Simulation summary

crystal, space group, system, method, remark, density of states N(E) averaged over approximately E_F ± 0.2 eV [states/eV per atom]
dhcp aluminum(0001) slab, P6₃/mmc, d_slab = 6.9 Å, PBE+D3, doubtful, 0.314